Computed values

- gas-phase reaction SiI3CH2CHCH2 → CH2CHCH2 + SiI3: PBE0-D3(BJ) (remark: not checked against measurements) enthalpy change for the reaction at 298 K 269.1 kJ mol⁻¹, ΔS at 298 K and 1 bar 173 J/(mol K)
- H₂F₃⁻-induced splitting of Si(OSiH₃)₂F-OSiH₃ (SiO₂ model cluster) at its Si–O bond under aqueous conditions, explicit solvation by 3 further H2O, 1 mol dm⁻³ etchant, by an associative mechanism: ωB97M-V/C-PCM//B3LYP-D4 (remark: this method missed its lab check; the change with temperature is unreliable) decadic logarithm of the Eyring–Polanyi rate per bond in s⁻¹ at 80 °C with etchant at 1 mol dm⁻³ 2.3
- the gas-phase protolysis SnCl4 + HCOOH → Sn(HCOO)Cl3 + HCl: ωB97X-D3(BJ) length of the reacting Sn–Cl bond in the first reactant 2.28 Å, Sn-Cl Mayer BO (reacting bond, reactant 1) 1.04, first reactant's Hirshfeld charge on tin 0.56 e, separation between the H and O atoms of the second reactant's reacting bond 0.97 Å, second-reactant Mayer bond order for the H–O bond that undergoes reaction 0.95
- amorphous InGaZnO₄ cooled from the melt at 270 K/ps, O atom (bonded to 1 In, 2 Ga and 1 Zn at 1.89 to 2.27 Å), defect-free, melt-quenched sample 6: HSE06 on r2SCAN geometries (remark: such values missed their lab check; a learned potential made the glass) ¹⁷O quadrupolar coupling constant C_Q 1.92 MHz
- gas-phase reaction SiCl(CH3)3 + cyclo[OSiH2OSiH2OSiH2OSiH2] → Si(CH3)3(OSiH2OSiH2OSiH2OSiH2Cl), second reactant: a molecular model of a siloxane ring of four Si; surface modeled: silica: transition-state theory with Eckart tunneling on ωB97M-V//ωB97X-D3(BJ) (remark: not checked against measurements) log10(k_∞/k_coll) at 100 °C -25.5, log10(k_∞/k_coll) at 200 °C -21.5, log10(k_∞/k_coll) at 300 °C -18.9, log10(k_∞/k_coll) at 400 °C -17.0
- the gas-phase dissociative electron attachment e⁻ + AlCl2(NiPr2) → AlCl(NiPr2) + Cl⁻: r2SCAN-D4//ωB97X-D3(BJ) (remark: not checked against measurements) minimum energy thermochemically required for the reaction at 0 K 1.42 eV
- Si(111) with every top Si atom bearing a single H, etch step (*Si)GeH2(OH) + HF(g) → *SiH + GeH2F(OH)(g) (HF breaking the last Ge-Si back bond), in-plane supercell area: 1.15 nm2: r2SCAN+rVV10 Ge-F separation at the saddle point (bond formed in the reaction) 2.10 Å, Si-H separation at the saddle point (bond formed in the reaction) 1.72 Å, r(F-H) at the TS, bond broken 1.32 Å, r(Ge-Si) at the TS, bond broken 2.76 Å, lower bound on the imaginary-mode wavenumber of the transition state 928 cm⁻¹
- In-Ga-Zn oxide (amorphous, 10:1:1 metal atomic ratio), O atom (bonded to 3 In; 3.38 Å from the defect) at an O vacancy (charge +2; the missing O was bonded to 4 In; nearest metals In at 2.1 Å, In at 2.4 Å, In at 2.6 Å, In at 2.6 Å and Zn at 3.4 Å): r2SCAN (remark: such values missed their lab check; a learned potential made the glass) ¹⁷O quadrupolar coupling constant C_Q 4.95 MHz, quadrupolar asymmetry parameter η_Q 0.28
- gas-phase dissociative electron attachment e⁻ + MoCl3(NEt2) → MoCl2(NEt2) + Cl⁻: B2GP-PLYP-D3(BJ)//ωB97X-D3(BJ) (remark: not checked against measurements) minimum energy thermochemically required for the reaction at 0 K 0.02 eV
- NH₂/NH-terminated β-Si₃N₄(0001) (6.0 NH₂/nm², 6.0 NH/nm²), etch step (*N)2ZrF2 + H2O(g) → (*N)ZrF2(OH) + *NH (H2O breaking the Zr-N back bond; once the site has reacted with 1 HF; Zr in place of the reacting Si atom; the site also has a dative bond to *NH; the site also has a dative bond to *NH2), lateral cell size: 1.50 nm²: transition-state theory on HSE06-D3(BJ)//r2SCAN+rVV10 (remark: r2SCAN+rVV10 missed its lab check on barriers) log₁₀ of the barrier-crossing rate (s⁻¹ per free site) from the gas phase at 25 °C and 1 Torr -11.0, log₁₀ of the barrier-crossing rate (s⁻¹ per free site) from the gas phase at 250 °C and 1 Torr -5.7, log₁₀ of the barrier-crossing rate (s⁻¹ per free site) from the gas phase at 600 °C and 1 Torr -2.7, log10 of the rate constant in s⁻¹ for reaction from the adsorbed state at 25 °C -9.9, log10 of the rate constant in s⁻¹ for reaction from the adsorbed state at 250 °C -0.7, log10 of the rate constant in s⁻¹ for reaction from the adsorbed state at 600 °C 4.2
- reaction Si2* → 2 Si* on Ni/Si-terminated NiSi(111): r2SCAN+rVV10//rev-vdW-DF2 (remark: the same calculation in rev-vdW-DF2 missed its lab check; an adsorbate's atoms are at most weakly bonded to each other; the barrier may be far too high, as the path may not begin at the reactant's lowest pose) activation energy from the adsorbed reactant 0.73 eV
- clean (0001) facet of Ru, reaction HCOOH → O2CH* + H* (by O-H scission), supercell area 1.01 nm², p_gas = 10 Pa: transition-state theory on optB88-vdW//r2SCAN+rVV10 (remark: r2SCAN+rVV10 missed its lab check on sticking probabilities; with estimated vibrations) Arrhenius parameter E_a for the rate constant from the adsorbed state at 250 °C 0.18 eV, log10 of the rate constant from the adsorbed state in s⁻¹ at 250 °C 11.7, log10 of the rate constant of the reverse reaction in s⁻¹ at 250 °C 2.0, log10 of the reaction probability per surface collision at 250 °C 0.0